First-principles data

BiSbSe$_{2}$Te [No. 160]
functional: r2SCAN+rVV10 and r2SCAN
mean LO phonon frequency ω$_{LO}$: 18 meV

InSe [C2/m]
functional: r2SCAN+rVV10 and r2SCAN
mean LO phonon frequency ω$_{LO}$: 23 meV

GaScSr2Se5 [Cmc21, #36]
functional: r2SCAN+rVV10 and r2SCAN
mean LO phonon frequency ω$_{LO}$: 25 meV

BaSiAs2 [I-42d]
functional: r2SCAN+rVV10 and r2SCAN
mean LO phonon frequency ω$_{LO}$: 22 meV

Te2SO7 [Pmn21]
functional: r2SCAN+rVV10 and r2SCAN
mean LO phonon frequency ω$_{LO}$: 52 meV

NdRbS$_{2}$ [No. 166]
functional: r2SCAN+rVV10 and r2SCAN
mean LO phonon frequency ω$_{LO}$: 34 meV

PS$_{2}$Se$_{2}$Y [No. 2]
functional: r2SCAN+rVV10 and r2SCAN
mean LO phonon frequency ω$_{LO}$: 31 meV

GaO$_{3}$Y [No. 194]
functional: r2SCAN
mean LO phonon frequency ω$_{LO}$: 64 meV

Ca6TiO8 [Fm-3m]
functional: r2SCAN
mean LO phonon frequency ω$_{LO}$: 72 meV

Rb2HgSnTe4 [I-42m]
functional: r2SCAN+rVV10 and r2SCAN
mean LO phonon frequency ω$_{LO}$: 15 meV

AlPSeZn [No. 160]
functional: r2SCAN
mean LO phonon frequency ω$_{LO}$: 42 meV

CdCsTbTe$_{3}$ [No. 63]
functional: r2SCAN+rVV10 and r2SCAN
mean LO phonon frequency ω$_{LO}$: 16 meV

BiCa$_{4}$OP [No. 107]
functional: r2SCAN
mean LO phonon frequency ω$_{LO}$: 32 meV

BiInO$_{6}$Te [No. 163]
functional: r2SCAN
mean LO phonon frequency ω$_{LO}$: 53 meV

Co$_{4}$CuInSe$_{8}$ [No. 216]
functional: r2SCAN
mean LO phonon frequency ω$_{LO}$: 20 meV

NaAuO2 [Cmcm]
functional: r2SCAN
mean LO phonon frequency ω$_{LO}$: 43 meV